Calculated properties

When BaSr₃Au₄Sn₄ (space group C2/m) is calculated with PET-MAD-S 1.6 (machine-learned potential) (remark: doubtful: it relaxed to a cell whose proportions differ from the given one's by over 8%), the volume is 29.4 Å³/atom. When ZnGeO3 (space group Pnma) is calculated with r2SCAN+rVV10, the volume is 9.2 Å³/atom. We ran SevenNet-l3i5+D3(BJ) (machine-learned potential) on In₃Ga₂As₄Sb (space group Cm) and found that its volume is 27.5 Å³/atom. We ran BEEF-vdW on Nb₂GaB (space group P6₃/mmc) and found that its volume is 15.3 Å³/atom. We ran r²SCAN on Pd2Au5AgHg (space group Cm) and found that its volume is 17.3 Å³/atom. We ran PBEsol on Be₂GeSiAsP₃ (space group P1) and found that its volume is 17.5 Å³/atom. When Au₆In₂Sn (space group C2/m) is calculated with PET-OMat-S (machine-learned potential), the volume is 20.3 Å³/atom. We ran GFN1-xTB (tight binding) on Pt₈Bi (space group C2/m) and found that its volume is 17.9 Å³/atom. We ran r2SCAN+rVV10+SOC on AlIn2GaP3Sb (space group Pm) and found that its volume is 24.8 Å³/atom. When HgP₂ (space group Pna2₁) is calculated with HSE06, the volume is 23.0 Å³/atom. We ran r²SCAN on ordered ZnSe₀.₅Te₀.₅ (space group I4̄2m) and found that its volume is 25.5 Å³/atom. We ran HSE06 on Sr₂Sn₂Se₃S (space group Cm) and found that its volume is 29.1 Å³/atom. When TiW₃ (space group Immm) is calculated with r²SCAN, the volume is 15.8 Å³/atom. We ran PBEsol on TlNbOF₄ (space group C2) and found that its volume is 20.4 Å³/atom. When Ga₃PAs₂ (space group Cc) is calculated with HSE06, the volume is 22.0 Å³/atom. When Y₂PtTe (space group R3m) is calculated with r²SCAN, the volume is 27.4 Å³/atom. We ran r²SCAN on ordered Hf₀.₅Ti₀.₅Ni (space group R3̄m) and found that its volume is 15.0 Å³/atom. When CuSnBi (space group F-43m) is calculated with r²SCAN, the volume is 24.3 Å³/atom. We ran PET-OMat-S (machine-learned potential) on VZn2Ga (space group P4/mmm) and found that its volume is 14.2 Å³/atom. We ran MACE-MPA-0 (machine-learned potential) on Ru2SiGe (space group P21) and found that its volume is 13.9 Å³/atom. We ran PET-OMat-S (machine-learned potential) on Ta₂Ir₃Al₃ (space group P4̄m2) and found that its volume is 15.4 Å³/atom. When Cs₂Na₄CuAgO₄ (space group Cmmm) is calculated with HSE06, the volume is 18.7 Å³/atom. When Co₄Ag₄CuRu₃ (space group Cm) is calculated with MACE-MPA-0 (machine-learned potential), the volume is 14.3 Å³/atom. We ran PBEsol on PtSTe (space group P2₁/m) and found that its volume is 21.1 Å³/atom.